Computed values

At the HSE06 level, GaCoMn2 (space group F-43m) ((111) biaxial strain, ε = +2.4%) (remark: doubtful) shows a volume per atom of 16 A^3/atom.

At the rVV10 level, AlCuNiZr (space group P63mc) shows a volume per atom of 15 A^3/atom.